1. monoclinic HfO2 in #14, F(O)–Si(Hf) center, charge 0, spin 1/2, on the O site with 3 Hf at a mean 2.08 Å, about C1 symmetry, nucleus: Si with 3 O at 1.68 to 1.72 Å, part of the defect and with the most spin: DD-PBE0 on HSE06 geometries integrated spin magnetization in the atom's Voronoi volume 0.594 electrons
2. 4H-SiC, F substituting for C next to vanadium substituting for Si, 4H polytype, charge -1, spin 3/2, on the hexagonal site of Si and the quasi-cubic site of C, about Cs symmetry, nucleus: Si with 4 C at 1.84 to 1.91 Å, 3.08 Å from the atom with the most spin, mean of 2 alike: r²SCAN on HSE06 geometries integrated spin magnetization in the atom's Voronoi volume 0.030 electrons